DFT results

r2SCAN+rVV10 run on CoZr16Br31 [R3m] finished: elastic shear modulus = 22 GPa, modulus of elasticity in tension = 54 GPa
r2SCAN run on LaW4B4 [P42/n], (110) surface, another cut finished: surface energy γ = 1.91 J/m²